Computed values

| Crystal | Space group | Case | Functional | Remark | Result |
|---|---|---|---|---|---|
| diffusion of the pair of substitutional B and a vacancy on Si sites along the Σ3 (111)[1-10] symmetric tilt grain boundary in fluorite NiSi2 | - | - | r2SCAN meta-GGA | not checked against measurements | migration energy barrier in the [1-10] direction 1.58 eV; migration energy barrier in the [11-2] direction 1.58 eV; lowest-direction migration energy relative to bulk 0.03 eV; migration barrier in the easiest direction minus the bulk's, plus the segregation energy 1.05 eV |
| tantalum mononitride (TaN) | P-6m2, hexagonal | vacancy-mediated migration of rhodium, substitutional on the N site, paired with V_N | PBEsol on r2SCAN geometries | not checked against measurements; activation energies built on it missed their lab check | activation energy for migration within the (001) plane 3.82 eV; upper-bound activation energy for migration in three dimensions 4.63 eV; highest transition-state energy among the impurity hops, referenced to the ground-state impurity–vacancy complex 3.82 eV |
| Ti2AlC | P63/mmc | Y migration by the vacancy mechanism, on Al's site, paired with a vacancy of Al | r2SCAN meta-GGA | not checked against measurements; activation energies built on it missed their lab check | activation energy for migration within the (001) plane 0.79 eV; highest transition-state energy among the impurity hops, referenced to the ground-state impurity–vacancy complex 0.35 eV |
| nickel (Ni) | - | V_Ni-mediated Re_Ni diffusion, path: the lowest for long-range travel | GGA-PBEsol | - | activation barrier for hopping 1.74 eV |
| tungsten carbide (WC) | P-6m2, hexagonal | Be_i migration | PBEsol on r2SCAN geometries | not checked against measurements | activation energy for migration within the (001) plane 5.14 eV; upper-bound activation energy for migration in three dimensions 6.79 eV; dissolution energy of Be at the rate-limiting saddle point (reference: bulk beryllium) 5.87 eV |
| dinickel silicide (Ni2Si) | Pnma, orthorhombic | vacancy-mediated migration of iridium, Ni-site species + V_Ni pair, cell setting with b < a < c | optB86b-vdW on r2SCAN geometries | not checked against measurements; activation energies built on it missed their lab check | diffusion barrier along [010] 1.35 eV; upper bound on E_m for in-plane migration in (100) 1.93 eV; upper-bound activation energy for migration in three dimensions 2.12 eV; highest transition-state energy among the impurity hops, referenced to the ground-state impurity–vacancy complex 1.35 eV |
| anatase (titania) | - | N_i migration, path: the lowest for long-range travel within one plane, charge -1 | HSE06 hybrid DFT | not checked against measurements | activation barrier for hopping 2.23 eV; migration volume ΔV_m = ∂E_m/∂P -0.4 Å³; dE_m/dε for in-plane biaxial strain, (001) plane (ε > 0 in tension) 19 meV/%; smallest signed change in migration barrier per unit tensile strain over all orientations, uniaxial stress along [100] -23 meV/%; max. dE_m/dε over orientations (uniaxial stress ∥ [100], tensile ε > 0) 38 meV/% |
| diffusion of the pair of substitutional Cu and a vacancy on Al sites in bulk Al3Sc | - | - | GGA-PBEsol | the same calculation in r2SCAN missed its lab check | barrier to migration 1.16 eV |
| ruthenium monosilicide (RuSi) | Pm-3m, cubic | vacancy-mediated migration of calcium, substitutional on the Si site, paired with V_Si | RPBE on r2SCAN geometries | not checked against measurements; activation energies built on it missed their lab check | migration energy for three-dimensional diffusion 2.19 eV; highest transition-state energy among the impurity hops, referenced to the ground-state impurity–vacancy complex 2.19 eV |
| zinc-blende boron arsenide | - | Cl_i migration, path: the lowest for long-range travel, charge -1 | r2SCAN meta-GGA | not checked against measurements | activation barrier for hopping 1.58 eV; migration volume ΔV_m = ∂E_m/∂P -1.1 Å³; lowest slope of migration energy vs. tensile biaxial strain in the (001) plane among hop orientations -31 meV/%; strain derivative of the migration barrier for biaxial strain in the (001) plane (tensile positive), maximum over orientations 108 meV/%; smallest signed change in migration barrier per unit tensile strain over all orientations, uniaxial stress along [110] -36 meV/%; max. dE_m/dε over orientations (uniaxial stress ∥ [110], tensile ε > 0) 143 meV/% |
| RhAl | Pm-3m | Ag migration by the vacancy mechanism, on Al's site, paired with a vacancy of Al | RPBE on r2SCAN geometries | not checked against measurements; activation energies built on it missed their lab check | migration energy for three-dimensional diffusion 2.26 eV; highest transition-state energy among the impurity hops, referenced to the ground-state impurity–vacancy complex 2.26 eV |
| iridium monosilicide (IrSi) | Pnma, orthorhombic | interstitial vanadium diffusion, cell setting with b < a < c | RPBE on r2SCAN geometries | not checked against measurements | migration energy for three-dimensional diffusion 1.58 eV; dissolution energy of V at the rate-limiting saddle point (reference: bulk vanadium) 3.04 eV |